Computed values

Within ωB97X-D3(BJ), the gas-phase reaction SiCl(CH3)3 + Si(CH3)(OSiH3)3 → Si(CH3)4 + SiCl(OSiH3)3 (second reactant: a molecular model of a methyl; surface modeled: a low-k organosilicate) (remark: another of the model's groups binds in the highest saddle, which may lie too low) is found to have a transition-state entropy at 298 K and 1 bar (relative to the separated reactants, singlet path, step 2 of 2) of -188.5 J/(mol K) and a zero-point contribution to the transition-state enthalpy (relative to the separated reactants, singlet path, step 2 of 2) of 2.8 kJ/mol.
Within ωB97X-D3(BJ), the gas-phase protolysis Pt(CH3)3Cp + HCl → Pt(CH3)2CpCl + CH4 is found to have a transition-state entropy at 298 K and 1 bar (relative to the separated reactants, singlet path, step 1 of 2) of -162.2 J/(mol K) and a zero-point contribution to the transition-state enthalpy (relative to the separated reactants, singlet path, step 1 of 2) of 4.7 kJ/mol.
Within ωB97X-D3(BJ), the gas-phase oxygen transfer Ir(acac)(CO)2 + N2O → IrO(acac)(CO)2 + N2 (acac: acetylacetonate) is found to have a transition-state entropy at 298 K and 1 bar (relative to the separated reactants, singlet path, step 2 of 2) of -122.6 J/(mol K) and a zero-point contribution to the transition-state enthalpy (relative to the separated reactants, singlet path, step 2 of 2) of -8.6 kJ/mol.
Within ωB97X-D3(BJ), the gas-phase ligand exchange Ir(EtCp)(chd) + Al(CH3)3 → Ir(CH3)(chd) + Al(EtCp)(CH3)2 (chd: 1,3-cyclohexadiene) is found to have a transition-state entropy at 298 K and 1 bar (relative to the separated reactants, singlet path, step 1 of 2) of -208.6 J/(mol K) and a zero-point contribution to the transition-state enthalpy (relative to the separated reactants, singlet path, step 1 of 2) of 6.7 kJ/mol.
Within ωB97X-D3(BJ), the gas-phase reaction HfCpCl3 + Si(NH2)4 → Hf(NH2)Cl3 + Si(NH2)3(cyclo[CHCHCHCHCH]) (second reactant: a molecular model of an amino group; surface modeled: silicon nitride) (remark: another of the model's groups binds in the highest saddle, which may lie too low) is found to have a transition-state entropy at 298 K and 1 bar (relative to the separated reactants, singlet path, step 1 of 2) of -213.9 J/(mol K) and a zero-point contribution to the transition-state enthalpy (relative to the separated reactants, singlet path, step 1 of 2) of 8.8 kJ/mol.
Within ωB97X-D3(BJ), the gas-phase oxidative addition Ru(dmbd)(CO)2 + H2 → RuH2(dmbd)(CO)2 (dmbd: 2,3-dimethylbutadiene) is found to have a transition-state entropy at 298 K and 1 bar (relative to the separated reactants, singlet path, step 2 of 2) of -139.1 J/(mol K) and a zero-point contribution to the transition-state enthalpy (relative to the separated reactants, singlet path, step 2 of 2) of 14.1 kJ/mol.
the gas-phase reaction Ni(allyl)Cp + AlH3 → NiHCp + AlH2(CH2CHCH2) was studied in ωB97X-D3(BJ) (remark: spin-contaminated), where its transition-state entropy at 298 K and 1 bar (relative to the separated reactants, singlet path, step 1 of 2) equals -147.0 J/(mol K) and its zero-point contribution to the transition-state enthalpy (relative to the separated reactants, singlet path, step 1 of 2) equals 5.1 kJ/mol.
Within ωB97X-D3(BJ), the gas-phase ligand exchange Rh(cod)Cp + AlCl3 → Rh(cod)Cl + AlCpCl2 (cod: 1,5-cyclooctadiene) is found to have a transition-state entropy at 298 K and 1 bar (relative to the separated reactants, singlet path, step 1 of 2) of -193.6 J/(mol K) and a zero-point contribution to the transition-state enthalpy (relative to the separated reactants, singlet path, step 1 of 2) of 1.9 kJ/mol.